Calculated properties

formula & system & theory & remark & result \\
\hline
amorphous InGaZnO4 & O atom (bonded to 3 Ga; 3.14 Å from the defect) at interstitial H (charge +1; as a hydroxyl; nearest metals Ga at 2.5 Å, Zn at 2.5 Å, Zn at 2.5 Å, Zn at 2.6 Å and Ga at 3.0 Å) & HSE06 on r2SCAN geometries & such values missed their lab check; a learned potential made the glass & ¹⁷O quadrupole coupling C_Q (eQV_zz/h) 5.88 MHz \\
one Mo atom on free-standing monolayer 1H-MoSe2 with one Mo vacancy & - & rev-vdW-DF2 on r2SCAN+rVV10 geometries & not checked against measurements; a trap on the path costs more to leave; leaving the opening costs more & through-sheet diffusion barrier from where the atom lands 0.05 eV \\